Simulation summary

B₂H₆ adsorbed on the hydroxylated monoclinic HfO₂ (001) surface (7.6 bridging OH/nm²), coverage 0.95 per nm², reacted: 1 of its B on 1 O, 1 of its H on 1 Hf, rearranged, and in the adsorbate 1 B-H bond opened by ωB97M-V//r2SCAN+rVV10 (remark: not checked against measurements; other products may be lower) -> E_ads for reactive adsorption from the gas phase (negative if exothermic) -1.12 eV
silanol-terminated SiO₂(101) in the α-cristobalite structure, αOH = 4.9 OH/nm² (single silanols only), reaction O-Mg(C5H5)* + O3 → O-Mg(C5H5O3)* (oxidant's insertion; following O-H* + MgCp2 → O-Mg(C5H5)* + CpH; the grafted Mg is bonded to one O and one OH of the surface), 1.63 nm² supercell by r2SCAN+rVV10 (remark: other bonds change too) -> ZPE contribution to the overall reaction energy, from the separated reactants to the product 0.13 eV